Calculated properties

According to rev-vdW-DF2, hexagonal Ba2RhPd (P63/mmc) has an E_f of -0.33 eV atom⁻¹.

At the r2SCAN+rVV10 level, monoclinic Ag2HgSnSe3S (Cm) shows an E_f of -0.27 eV atom⁻¹.

According to HSE06 hybrid DFT, tetragonal K2HgSnTe4 (I-42m) has an E_f of -0.67 eV atom⁻¹.

At the r2SCAN+rVV10 level, tetragonal AgHg2AlTe4 (I-4) shows an E_f of -0.28 eV atom⁻¹.

At the r2SCANh level, triclinic Na4SnO4 (sodium orthostannate) (P-1) shows an E_f of -1.70 eV atom⁻¹.

At the r2SCAN meta-GGA level, orthorhombic Ce2Co3Ga5 (Ibam) shows an E_f of -0.42 eV atom⁻¹.

At the r2SCAN meta-GGA level, fluorite-type PtSn2 (Fm-3m) shows an E_f of -0.44 eV atom⁻¹.

According to r2SCAN+rVV10, monoclinic InTeCl (indium telluride chloride) (P21/c) has an E_f of -0.88 eV atom⁻¹.

At the r2SCAN+rVV10 level, α-Ti2Se shows an E_f of -0.96 eV atom⁻¹.

According to r2SCAN meta-GGA, tetragonal MnFeAl (P4/nmm) has an E_f of -0.19 eV atom⁻¹.

According to r2SCAN+rVV10, cubic In3Se4 (Fd-3m) has an E_f of -0.61 eV atom⁻¹.

According to r2SCAN+rVV10, monoclinic V5Te8 (C2/m) has an E_f of -0.56 eV atom⁻¹.